First-principles data

Calculations on a (110) slab of tetragonal BaPt2As (barium platinum arsenide) (#122) (7.3 Å thick) with r²SCAN yield a mean nearest-neighbor separation of 2.585 angstrom, an extent of the slab's atomic coordinates along the surface normal of 6.940 angstrom and a smallest interatomic separation of 2.339 angstrom.